First-principles data

- the gas-phase reaction Ru(PhEt)(chd) → Ru(chd) + PhEt, PhEt: ethylbenzene, chd: 1,3-cyclohexadiene: optB88-vdW//PBE0-D3(BJ) (remark: not checked against measurements) ΔH_rxn at 298 K 295.7 kJ/mol